r²SCAN on HSE06 geometries gives Si-site Zn in 3C-silicon carbide in F-43m (3C polytype, charge 0, spin 1, about C3v symmetry) (remark: such values missed their lab check; not corrected for spin contamination) a spin-spin dipolar zero-field splitting parameter D of 1851 MHz and a magnitude of the spin-spin contribution to the fine-structure parameter E of 0.00 MHz.

HSE06 gives the Mg–vacancy complex (Mg_C–Vac_C) in cubic diamond (carbon) (charge -1, spin 3/2, about C2h symmetry) (remark: such values missed their lab check; the ground state is unsure; not corrected for spin contamination; values under 150 MHz may be the supercell's) a spin-spin dipolar zero-field splitting parameter D of 610 MHz and a magnitude of the spin-spin contribution to the fine-structure parameter E of 14 MHz.